Calculated properties

## Sn2Pb3S4Se [R3m, No. 160]
WC results
remark: doubtful: the gap is so narrow that the bands may be crossed or inverted
theoretical minimum direct band gap: 0.096 eV

## (010)-oriented SnGe2Te3 surface [Cm, No. 8], 4.3 Å thick film
HSE06 results
theoretical minimum direct band gap: 1.094 eV

## (11-20)-oriented ordered In0.5Ga0.5P surface [P3m1, No. 156], 8.0 Å thick film
PBEsol results
theoretical minimum direct band gap: 1.776 eV
experiment: bulk In0.5Ga0.5P (alloy, F-43m): band gap 1.9 eV (298 K, direct, disordered, lattice-matched to GaAs, spectroscopic ellipsometry)

## (11-20)-oriented HgCdSSe surface [R3m, No. 160], 4.2 Å thick film
PBEsol results
theoretical minimum direct band gap: 1.493 eV

## Mo3SSe5 [Cm, No. 8]
PBE+D3(BJ) results
theoretical minimum direct band gap: 1.352 eV

## Rh2S3 (rhodium(III) sulfide), (0001)-oriented film, approximately 8 Å thick, with Al on the outermost Rh sites
HSE06@PBE results
theoretical minimum direct band gap: 2.210 eV

## ZrSiC2 [P3m1]
PBE0@PBE results
theoretical minimum direct band gap: 2.003 eV

## (11-20)-oriented ordered Ga0.2Al0.8Sb surface [R3m, No. 160], 8.8 Å thick film
PBE results
theoretical minimum direct band gap: 1.168 eV
experiment: Ga0.2Al0.8Sb (alloy, F-43m): band gap 1.49 eV (300 K, cast ingot, p-type 8.6e17 to 2.8e18 cm-3, optical)

## Mg4H2O5 [P-3m1, No. 164]
LDA results
theoretical minimum direct band gap: 4.331 eV

## SnPtS4 [P2/m], sheet, 1 layer
HSE06@PBE results
theoretical minimum direct band gap: 2.567 eV

## Bi2SSe2 [R-3m, No. 166], 2D form, 2-layer
HSE06@PBE results
theoretical minimum direct band gap: 0.904 eV

## Cd3SeS2 [Cmc21], (110) surface, 18.8 Å film
PBEsol results
theoretical minimum direct band gap: 1.295 eV